DFT results

* Ga3InP4 (Pm-3m, No. 221): PET-MAD-S 1.6 (machine-learned potential) (remark: doubtful: the cell and its end members may not have kept one structure) energy of mixing from InP and GaP in the Fm-3m structure 42.20 meV/atom
* GaInP2 (P4/mmm, No. 123): PET-MAD-S 1.6 (machine-learned potential) energy of mixing from InP and GaP in the Fm-3m structure 50.12 meV/atom